First-principles data

crystal	case	theory	remark	shortest bond from adsorbate F to surface Y [Å]	shortest bond from adsorbate Cl to surface O [Å]	largest change in Cl-F bond length on adsorption [Å]
ClF3/hydroxylated bixbyite Y2O3(111), bridging OH density 3.1 nm⁻²	coverage 0.52 per nm², intact	r²SCAN+rVV10	at best metastable, as a reacted form is lower in r2SCAN+rVV10	2.34	1.83	0.239